DFT results

DD-r2SCANH with spin-orbit coupling run on Ag2HgSiTeS3 (space group Cm) finished: lowest direct band-to-band transition energy minus band gap in DD-r2SCANH = 0.21 eV
DD-r2SCANH with spin-orbit coupling run on CuInW2O8 (space group C2/c) finished: lowest direct band-to-band transition energy minus band gap in DD-r2SCANH = 0.04 eV
DD-r2SCANH with spin-orbit coupling run on AgTeO3 (space group P2_1/m) finished: lowest direct band-to-band transition energy minus band gap in DD-r2SCANH = 0.19 eV
DD-r2SCANH with spin-orbit coupling run on chalcopyrite LiAlTe2 finished: lowest direct band-to-band transition energy minus band gap in DD-r2SCANH = 0.00 eV
DD-r2SCANH with spin-orbit coupling run on Bi2O2(TeO3) (space group Aem2) finished: lowest direct band-to-band transition energy minus band gap in DD-r2SCANH = 0.00 eV
DD-r2SCANH with spin-orbit coupling run on Mg2GaSbO6 (space group R3) finished: lowest direct band-to-band transition energy minus band gap in DD-r2SCANH = 0.19 eV
DD-r2SCANH with spin-orbit coupling run on CaCd2Se2S (space group Cmc21) finished: lowest direct band-to-band transition energy minus band gap in DD-r2SCANH = 0.00 eV
DD-r2SCANH with spin-orbit coupling run on ScTa3O9 (space group P2_1/m) finished: lowest direct band-to-band transition energy minus band gap in DD-r2SCANH = 0.09 eV
DD-r2SCANH run on Ca2Ni3O8 (space group C2/m) finished: lowest direct band-to-band transition energy minus band gap in DD-r2SCANH = 0.26 eV
DD-r2SCANH with spin-orbit coupling run on zinc blende GeSi finished: lowest direct band-to-band transition energy minus band gap in DD-r2SCANH = 1.44 eV
DD-r2SCANH with spin-orbit coupling run on CsRbSnS3 (space group C2/m) finished: lowest direct band-to-band transition energy minus band gap in DD-r2SCANH = 0.01 eV
DD-r2SCANH with spin-orbit coupling run on SrZnO2 (space group Pnma) finished: lowest direct band-to-band transition energy minus band gap in DD-r2SCANH = 0.00 eV
DD-r2SCANH with spin-orbit coupling run on CdGaSbS (space group R3m) finished: lowest direct band-to-band transition energy minus band gap in DD-r2SCANH = 0.00 eV
DD-r2SCANH with spin-orbit coupling run on Rb2Zn2O3 (space group C2/m) finished: lowest direct band-to-band transition energy minus band gap in DD-r2SCANH = 0.00 eV
DD-r2SCANH with spin-orbit coupling run on SrCd2O3 (space group Immm) finished: lowest direct band-to-band transition energy minus band gap in DD-r2SCANH = 0.71 eV
DD-r2SCANH with spin-orbit coupling run on Sn(OH)Cl (space group C2/m) finished: lowest direct band-to-band transition energy minus band gap in DD-r2SCANH = 0.03 eV
DD-r2SCANH with spin-orbit coupling run on Ti3SnO8 (space group Cmmm) finished: lowest direct band-to-band transition energy minus band gap in DD-r2SCANH = 0.00 eV
DD-r2SCANH with spin-orbit coupling run on cubic Na3SbSe4 (space group I-43m) finished: lowest direct band-to-band transition energy minus band gap in DD-r2SCANH = 0.00 eV
DD-r2SCANH with spin-orbit coupling run on MgCdSe2 (space group I-42d) finished: lowest direct band-to-band transition energy minus band gap in DD-r2SCANH = 0.00 eV
DD-r2SCANH with spin-orbit coupling run on ZnBeTe2 (space group P-4m2) finished: lowest direct band-to-band transition energy minus band gap in DD-r2SCANH = 0.31 eV
DD-r2SCANH with spin-orbit coupling run on K2PdS2 (space group Immm) finished: lowest direct band-to-band transition energy minus band gap in DD-r2SCANH = 0.60 eV
DD-r2SCANH run on rock-salt CaO (space group Fm-3m) finished: lowest direct band-to-band transition energy minus band gap in DD-r2SCANH = 0.43 eV
DD-r2SCANH with spin-orbit coupling run on YBiO4 (space group P2/c) finished: lowest direct band-to-band transition energy minus band gap in DD-r2SCANH = 0.05 eV
DD-r2SCANH with spin-orbit coupling run on CsTlCaO3 (space group C2/c) finished: lowest direct band-to-band transition energy minus band gap in DD-r2SCANH = 0.00 eV